DFT results

formula; space group; method; energy relative to the P6422 structure [meV/atom]
C40 VSi2; P6_222; RPA@r²SCAN; -0.15